Formula  Case  Functional  Remark  Reaction energy per molecule for raising the grafting density from 0 to 0.8 nm⁻² [eV]  Reaction energy per molecule for raising the grafting density from 0.8 to 1.7 nm⁻² [eV]  Reaction energy per molecule for raising the grafting density from 1.7 to 2.5 nm⁻² [eV]  Reaction energy per molecule for raising the grafting density from 2.5 to 3.3 nm⁻² [eV]
amorphous HfO2 surface with an OH density of 6.7 nm⁻²  inhibitor layer of (dimethylamino)trimethylsilane (bound by SiMe3(NMe2) + H* → SiC3H9* + C2H7N), in-plane cell area 1.19 nm²  ωB97M-V//r2SCAN+rVV10  r2SCAN+rVV10 missed its lab check on layers' densities and losses; one patch of a glass that a learned potential made; sensitive to the site  -1.03  -1.09  -0.76  -0.59